DFT results

Calculations on the band of the Si-O stretch of OH bonded to Hf and Si (one mode per cell) at the reacting site before the step O-HfCl3* + H → O-HfCl2* + HCl (earlier: HfCl4 binds at O-H and loses Cl as HCl) on α-cristobalite SiO2(101) with 4.9 single silanols per nm² (1.6 nm² cell) with PBEsol yield a d_avg of the bonds involved in the stretching mode of 1.685 Å.

With r2SCAN+rVV10, we obtain for the band of the Ga-O stretch of OH bonded to Ga (mixed with the bend of OH bonded to two Zn; the lower in wavenumber of 2 such; 2 modes per cell) at the reacting site before the step O-H* + MoO2Cl2 → O-MoO2Cl* + HCl on amorphous InGaZnO4 with 6.9 OH per nm² (1.2 nm² cell) (remark: one small patch, and a learned potential made the glass) a d_avg of the bonds involved in the stretching mode of 1.824 Å, a longitudinal interatomic force constant (Cartesian IFC) of the bond of 16.5 eV/Å² and a proportion of the band due to the named motion of 49 %.

With rev-vdW-DF2, we obtain for the band of the antisymmetric N-H stretch of weakly hydrogen-bonded NH2 bonded to Si (3 modes per cell) at the reacting site before the step N-H* + Si(nPr)(OMe)3 → N-Si(nPr)(OMe)2* + MeOH on β-Si₃N₄(0001) covered with NH₂ (6.0 nm⁻²) and NH (6.0 nm⁻²) (1.5 nm² cell) a d_avg of the bonds involved in the stretching mode of 1.021 Å.

Calculations on the band of the antisymmetric Ru-O stretch of O bonded to C and three Ru (one mode per cell) at the reacting site after the step MeOH → OMe* + H* (MeOH dissociates at a bond to H) on p(2×2)-O on Ru(0001) at a quarter monolayer in hcp hollows (1.0 nm² cell) with PBEsol (remark: the product may have lower forms) yield a d_avg of the bonds involved in the stretching mode of 2.128 Å.

Calculations on the band of the Hf-O stretch of O bonded to Hf and Ta (mixed with the antisymmetric Hf-O stretch of O bonded to three Hf and Ta; one mode per cell) at the reacting site after the step O-H* + TaCl5 → O-TaCl4* + HCl on hydroxylated m-HfO₂(1̄11) surface (OH coverage: 2.3 nm⁻² terminal, 2.3 nm⁻² bridging) (1.3 nm² cell) with rev-vdW-DF2 (remark: the product may have lower forms) yield a d_avg of the bonds involved in the stretching mode of 2.120 Å.

Calculations on the band of the C-C stretch of CH3 bonded to C (mixed with the rock of CH3 bonded to C; skeletal bend at S bonded to C and three W; one mode per cell) at the reacting site after the step EtSH → SEt* + H* (EtSH dissociates at a bond to H) on W(110) (clean) (1.1 nm² cell) with rev-vdW-DF2 (remark: the product may have lower forms) yield a d_avg of the bonds involved in the stretching mode of 1.515 Å.

With r2SCAN+rVV10, we obtain for the band of the Mo-O stretch of O bonded to Mo (one mode per cell) at the reacting site before the step MoO2Cl* → MoO2* + Cl* (earlier: MoO2Cl2 dissociates at its bond to Cl) on bare anatase TiO₂(101) surface (1.2 nm² cell) a d_avg of the bonds involved in the stretching mode of 1.667 Å and a longitudinal interatomic force constant (Cartesian IFC) of the bond of 52.8 eV/Å².

With rev-vdW-DF2, we obtain for the band of the Si-H stretch of SiH bonded to three Si (the lower in wavenumber of 2 such; one mode per cell) at the reacting site after the step Si-H* + Hf(NEt2)4 → Si-Hf(NEt2)3* + HNEt2 on H/Si(100)-(2×1) at 1 ML coverage (one H on each dimerized Si) (1.2 nm² cell) (remark: the product may have lower forms) a d_avg of the bonds involved in the stretching mode of 1.509 Å.

Calculations on the band of the Ir-H stretch of IrH bonded to 9 Ir (one mode per cell) at the reacting site after the step Pt(MeCp)Me3 → C9H15Pt* + H* (Pt(MeCp)Me3 dissociates at a C-H bond of the ring's methyl) on Ir(111), with a quarter layer of O in fcc hollows (2×2) (1.0 nm² cell) with rev-vdW-DF2 (remark: the product may have lower forms) yield a d_avg of the bonds involved in the stretching mode of 1.608 Å.

Calculations on the band of the C-O stretch of CO bonded to three Rh (one mode per cell) at the reacting site after the step CoCp(CO)2 → Co(C5H5)(CO)* + CO* on Rh(111) (clean) (1.0 nm² cell) with rev-vdW-DF2 (remark: the product may have lower forms) yield a d_avg of the bonds involved in the stretching mode of 1.198 Å.

Calculations on the band of the O-H stretch of OH bonded to Hf and La (one mode per cell) at the reacting site after the step O-HfCl3* + H2O → O-HfCl2(OH)* + HCl (earlier: HfCl4 binds at O-H and loses Cl as HCl) on hydroxylated hexagonal La2O3(0001), with 10.0 OH per nm² (1.2 nm² cell) with PBEsol (remark: one of several forms of this termination; the product may have lower forms) yield a d_avg of the bonds involved in the stretching mode of 0.972 Å.

With PBEsol, we obtain for the band of the Ge-Cl stretch of Cl bonded to Ge (8 modes per cell) on Cl/Ge(100)-(2×1) at 1 ML coverage (one Cl on each dimerized Ge) (1.3 nm² cell) a d_avg of the bonds involved in the stretching mode of 2.153 Å.

Calculations on the band of the C-O stretch of CO bonded to Ru (the lower in wavenumber of 2 such; one mode per cell) at the reacting site after the step Ru(dmbd)(CO)3 → Ru(dmbd)(CO)2* + CO (dmbd = 2,3-dimethylbutadiene) on hydroxylated α-Al2O3(0001), with 15.3 bridging OH per nm² (1.4 nm² cell) with r2SCAN+rVV10 (remark: the product may have lower forms) yield a d_avg of the bonds involved in the stretching mode of 1.158 Å and a longitudinal interatomic force constant (Cartesian IFC) of the bond of 95.1 eV/Å².

Calculations on the band of the Ge-H stretch of GeH bonded to three Si (one mode per cell) at the reacting site after the step O-H* + SiMe3(NMe2) → O-SiMe3* + HNMe2 on Si₀.₅Ge₀.₅(100) with OH bonded to each dimer's Si and H bonded to its Ge, alternating from side to side along the dimer row (1.2 nm² cell) with r2SCAN+rVV10 (remark: one random arrangement of the alloy; the product may have lower forms) yield a d_avg of the bonds involved in the stretching mode of 1.537 Å and a longitudinal interatomic force constant (Cartesian IFC) of the bond of 15.2 eV/Å².

With r2SCAN+rVV10, we obtain for the band of the symmetric Cu-C stretch of C bonded to three Cu and O (mixed with the motion of the slab's own bonds; skeletal bend at Cu bonded to C and 9 Cu; one mode per cell) at the reacting site after the step Mo(CO)6 → Mo(CO)5* + CO* on Cu(111) (clean) (0.9 nm² cell) (remark: the product may have lower forms) a d_avg of the bonds involved in the stretching mode of 2.016 Å, a longitudinal interatomic force constant (Cartesian IFC) of the bond of 1.6 eV/Å² and a proportion of the band due to the named motion of 31 %.